| compound | symmetry | method | result |
|---|---|---|---|
| La2Ni4RhGe3 | P-4m2 | r²SCAN | La-5d N(EF) per eV per La atom 0.57; La-4f N(EF) per eV per La atom 0.090; Ni-3d N(EF) per eV per Ni atom 0.87; Rh-4d N(EF) per eV per Rh atom 1.39; Ge-4s N(EF) per eV per Ge atom 0.049; Ge-4p N(EF) per eV per Ge atom 0.49 |
| orthorhombic La2PdPtGe4 | #38 | r²SCAN | La-5d N(EF) per eV per La atom 0.38; La-4f N(EF) per eV per La atom 0.081; Pd-4d N(EF) per eV per Pd atom 0.22; Pt-5d N(EF) per eV per Pt atom 0.20; Ge-4s N(EF) per eV per Ge atom 0.040; Ge-4p N(EF) per eV per Ge atom 0.24 |
| tetragonal Ba2In4GaSn3 | #115 | r²SCAN | Sn-5p N(EF) per eV per Sn atom 0.16 |
| trigonal Nb3VC2As2 | #156 | r²SCAN | Nb-4d N(EF) per eV per Nb atom 0.54; V-3d N(EF) per eV per V atom 1.00; C-2p N(EF) per eV per C atom 0.078; As-4s N(EF) per eV per As atom 0.016; As-4p N(EF) per eV per As atom 0.16 |
| A15 V3Sb | Pm-3n | r²SCAN | V-3d N(EF) per eV per V atom 0.53; Sb-5s N(EF) per eV per Sb atom 0.002; Sb-5p N(EF) per eV per Sb atom 0.013 |
| monoclinic Ni2Rh | #11 | r²SCAN | Ni-3d N(EF) per eV per Ni atom 0.91; Rh-4d N(EF) per eV per Rh atom 0.87 |
| rhombohedral CaNi4P2 | #166 | r²SCAN | Ca-3d N(EF) per eV per Ca atom 0.27; Ni-3d N(EF) per eV per Ni atom 0.65; P-3p N(EF) per eV per P atom 0.37 |
| tetragonal Ti5SiSb2 | #140 | r²SCAN | Ti-3d N(EF) per eV per Ti atom 1.13; Si-3p N(EF) per eV per Si atom 0.077; Sb-5s N(EF) per eV per Sb atom 0.009; Sb-5p N(EF) per eV per Sb atom 0.082 |
| orthorhombic La3CO2 | #71 | r²SCAN | La-5d N(EF) per eV per La atom 0.37; La-4f N(EF) per eV per La atom 0.064; C-2p N(EF) per eV per C atom 0.15; O-2p N(EF) per eV per O atom 0.026 |
| orthorhombic PdCu6Zn2 | #71 | r²SCAN | Pd-4d N(EF) per eV per Pd atom 0.30; Cu-3d N(EF) per eV per Cu atom 0.10; Zn-3d N(EF) per eV per Zn atom 0.007 |
| rhombohedral Li2TiV3O8 | #166 | r2SCAN+U | Ti-3d N(EF) per eV per Ti atom 0.025; V-3d N(EF) per eV per V atom 0.30; O-2p N(EF) per eV per O atom 0.037 |
| hexagonal YMg14Cu | #187 | r²SCAN | Y-4d N(EF) per eV per Y atom 2.08; Cu-3d N(EF) per eV per Cu atom 0.057 |
| monoclinic Sc2RuGe2 | #12 | r²SCAN | Sc-3d N(EF) per eV per Sc atom 0.77; Ru-4d N(EF) per eV per Ru atom 0.64; Ge-4s N(EF) per eV per Ge atom 0.015; Ge-4p N(EF) per eV per Ge atom 0.21 |
| orthorhombic FeCoNi3 | #63 | r²SCAN | Fe-3d N(EF) per eV per Fe atom 0.33; Co-3d N(EF) per eV per Co atom 0.91; Ni-3d N(EF) per eV per Ni atom 0.42 |
| tetragonal Y2Pt4InGe3 | #115 | r²SCAN | Y-4d N(EF) per eV per Y atom 0.67; Pt-5d N(EF) per eV per Pt atom 0.47; In-5s N(EF) per eV per In atom 0.045; In-5p N(EF) per eV per In atom 0.27; Ge-4s N(EF) per eV per Ge atom 0.033; Ge-4p N(EF) per eV per Ge atom 0.40 |
| monoclinic Sr2Au2Zn3 | #12 | r²SCAN | Sr-4d N(EF) per eV per Sr atom 0.75; Au-5d N(EF) per eV per Au atom 0.058; Zn-3d N(EF) per eV per Zn atom 0.007 |